Computed values

According to HSE06 + SOC, p-type carriers in iridium triarsenide (space group No. 204) has a S (900 K, doping 1e+18 cm⁻³) of 330 μV K⁻¹, a S (900 K, doping 1e+19 cm⁻³) of 178 μV K⁻¹ and a S (900 K, doping 1e+20 cm⁻³) of 67 μV K⁻¹. According to DFT-r2SCAN, normal spinel magnesium indate has a frequency of the highest polar LO mode of 615 cm⁻¹. At the DFT-r2SCAN level, Mg4CdS5 (space group No. 156) shows an electronic contribution to the dielectric constant of 4.05, a phonon contribution to the static permittivity of 2.74, a refractive index (RI) of 2.01, an optical birefringence of 0.011, a sub-gap reflectivity R of 0.113 and an αel of 27.9 Å³ per formula unit. At the DFT-r2SCAN level, TmNiGa (space group No. 62) shows a plasma frequency along the a axis of 3.8 eV, a b-axis plasma energy of 4.3 eV and a c-axis plasma frequency of 2.9 eV.